Calculated properties

glassy InGaZnO₄, O atom (bonded to 2 In, 1 Ga and 1 Zn; 3.42 Å from the defect) at an O vacancy (charge 0; the missing O was bonded to 2 Ga and 1 Zn; nearest metals Ga at 2.3 Å, Zn at 2.7 Å, Ga at 3.1 Å, Ga at 3.2 Å and Zn at 3.5 Å)
functional: r2SCAN meta-GGA
remark: such values missed their lab check; a learned potential made the glass; includes a lasting rearrangement of the glass
quadrupole coupling C_Q of ¹⁷O: -3.34 MHz
field-gradient asymmetry η: 0.82